tetragonal diniobium pentoxide (Nb2O5) (#84) by BEEF-vdW → formation energy from the elements -2.58 eV per atom [experimental value: Nb2O5 (monoclinic): formation enthalpy -1897 kJ/mol (298 K)]